We ran DFT-r2SCAN on Zn at the Σ3 (110) twist grain boundary in bcc Mo (substituting for Mo, 1.19 solute atoms per nm²) and found that its d_min(Zn-Mo) is 2.69 Å, its q_Bader(Zn solute) is -0.20 e and its segregation-induced normal expansion of the grain boundary, relative to the undecorated boundary is -0.02 Å.